Q: What does r2SCAN+rVV10 give for V2S5 (P21/m) (+0.5% biaxial strain in the (001) plane)?
A: The energy relative to the unstrained cell is 0.325 meV/atom and the mean in-plane stress, positive in tension is 0.519 GPa.

Task: estimate the DFT-LDA result for ZrSSe (P3m1) (biaxial ε∥ = +3%, (0001) plane).
Answer: energy relative to the unstrained cell 16.95 meV/atom and mean in-plane stress, positive in tension 4.125 GPa

Q: What does r²SCAN give for YSc₂InN₄ (I4̄m2) ((001) plane strained biaxially by -2.4%, remaining dimensions unchanged)?
A: The energy relative to the unstrained cell is 22.93 meV/atom and the mean in-plane stress, positive in tension is -12.53 GPa.

Task: estimate the DFT-LDA result for In2AlGaAs2Sb2 (Pm) (+3% biaxial strain in the (001) plane).
Answer: energy relative to the unstrained cell 15.95 meV/atom and mean in-plane stress, positive in tension 3.115 GPa

Q: What does SevenNet-0 (machine-learned potential) give for NiGaO₃ (P6₃/mmc) ((112̄0) plane strained biaxially by +1%, remaining dimensions unchanged)?
A: The energy relative to the unstrained cell is 1.957 meV/atom and the mean in-plane stress, positive in tension is 2.951 GPa.

Task: estimate the GGA-PBEsol result for CuAgGeS₂Te (Cm) (biaxial ε∥ = +1.5%, (010) plane).
Answer: energy relative to the unstrained cell 3.481 meV/atom and mean in-plane stress, positive in tension 1.672 GPa

Q: What does MS2 give for Al₂CS (P4̄m2) (shear strain of +6.75% between the [001] and [110] directions)?
A: The energy relative to the unstrained cell is 19.30 meV/atom and the shear stress is 6.064 GPa.

Task: estimate the r2SCAN+D3(BJ) result for 1T-HfSe₂ (P3̄m1) (biaxial ε∥ = -2.4%, (0001) plane).
Answer: energy relative to the unstrained cell 14.11 meV/atom and mean in-plane stress, positive in tension -3.889 GPa

Q: What does MACE-MPA-0 (machine-learned potential) give for C54 TiSi₂ (-2.4% axial strain in the [100] direction)?
A: The energy relative to the unstrained cell is 6.076 meV/atom and the uniaxial stress, positive in tension is -5.912 GPa.

Q: What does optB88-vdW give for GaAlNP (P3m1) (-0.75% axial strain in the [112̄0] direction)?
A: The energy relative to the unstrained cell is 0.365 meV/atom and the uniaxial stress, positive in tension is -1.121 GPa.

Q: What does SevenNet-0 (machine-learned potential) give for wolframite-type ZnWO₄ (+1.2% axial strain in the [001] direction)?
A: The energy relative to the unstrained cell is 0.833 meV/atom and the uniaxial stress, positive in tension is 1.928 GPa.

Task: estimate the GGA-PBEsol result for Zn3HgW2O8 (P1) (+1.2% uniaxial strain along [001]).
Answer: energy relative to the unstrained cell 0.353 meV/atom and uniaxial stress, positive in tension 0.681 GPa

Task: estimate the SevenNet-l3i5 (machine-learned potential) result for palmierite-type Ba3Nb2O8 (R-3m) (-2.4% biaxial strain in the (0001) plane).
Answer: energy relative to the unstrained cell 5.678 meV/atom and mean in-plane stress, positive in tension -2.133 GPa

Q: What does HISS give for CuSn₄ (Ccce) (-2% axial strain in the [010] direction) (remark: doubtful)?
A: The energy relative to the unstrained cell is 2.866 meV/atom.

Q: What does PET-MAD-S 1.6 (machine-learned potential) give for RbKAu2SeS (Amm2) (-0.5% biaxial strain in the (001) plane)?
A: The energy relative to the unstrained cell is 0.144 meV/atom and the mean in-plane stress, positive in tension is -0.147 GPa.

Q: What does SevenNet-l3i5 (machine-learned potential) give for MgHgZnCdTe₄ (Cm) (biaxial ε∥ = -1%, (010) plane)?
A: The energy relative to the unstrained cell is 1.108 meV/atom and the mean in-plane stress, positive in tension is -0.510 GPa.

Q: What does r2SCAN+D3(BJ) give for AgNCO (P2₁/m) ((001) plane strained biaxially by +2%, remaining dimensions unchanged)?
A: The energy relative to the unstrained cell is 1.595 meV/atom and the mean in-plane stress, positive in tension is 0.845 GPa.

Task: estimate the r²SCAN result for Li₂InAlSeS₃ (P1) (biaxial ε∥ = -0.8%, (001) plane).
Answer: energy relative to the unstrained cell 0.373 meV/atom and mean in-plane stress, positive in tension -0.344 GPa

Task: estimate the HSE result for CsCl-type FeSi (biaxial ε∥ = +2%, (110) plane).
Answer: energy relative to the unstrained cell 11.02 meV/atom and mean in-plane stress, positive in tension 8.545 GPa

Q: What does PET-OMat-S (machine-learned potential) give for AlNbO4 (I-4m2) (+2% biaxial strain in the (001) plane)?
A: The energy relative to the unstrained cell is 8.654 meV/atom and the mean in-plane stress, positive in tension is 5.374 GPa.

Task: estimate the r2SCAN+D3(BJ)-ATM result for BeHg₃S₄ (I4̄2m) (biaxial ε∥ = -1%, (001) plane).
Answer: energy relative to the unstrained cell 0.923 meV/atom and mean in-plane stress, positive in tension -0.672 GPa

Q: What does r2SCAN+SOC give for weberite-type La₃TaO₇ (uniaxial strain ∥ [010]: -3%, transverse dimensions constant)?
A: The energy relative to the unstrained cell is 7.840 meV/atom and the uniaxial stress, positive in tension is -5.746 GPa.

Q: What does GGA-PBEsol give for La₂Zn₂PSbO₂ (P4mm) (-1.5% axial strain in the [100] direction)?
A: The energy relative to the unstrained cell is 1.770 meV/atom and the uniaxial stress, positive in tension is -2.095 GPa.

Task: estimate the PET-OMAD-S+D3(BJ) (machine-learned potential) result for rocksalt MgSe (Fm3̄m) (biaxial ε∥ = +3%, (110) plane).
Answer: energy relative to the unstrained cell 15.02 meV/atom and mean in-plane stress, positive in tension 3.943 GPa